DFT results

Task: estimate the r²SCAN0 result for Al1 Ga1 Rh2 (space group P21, no. 4) (remark: doubtful: it includes the strain energy of another functional's geometry).
Answer: energy of mixing from RhAl and RhGa in the P213 structure 0.378 meV/atom

Task: estimate the LDA result for Al1 Ga7 Rh8 (space group R3, no. 146) (remark: doubtful: it includes the strain energy of another functional's geometry).
Answer: energy of mixing from RhAl and RhGa in the P213 structure -0.168 meV/atom